ordered Ge0.7Si0.3 (Cm, no. 8) by optB88-vdW -> calculated largest eigenvalue gap in the neighborhood of the Fermi level 0.449 eV, calculated ε(lowest unoccupied) − ε(highest occupied) 0.449 eV
KNaSe (F-43m, no. 216), P_Se center, on 1 of 8 sublattice sites by HSEsol -> calculated largest eigenvalue gap in the neighborhood of the Fermi level 1.613 eV, calculated ε(lowest unoccupied) − ε(highest occupied) 0.000 eV, net spin magnetisation per cell 1 μ_B, largest local magnetic moment (spin contribution) 0.657 μ_B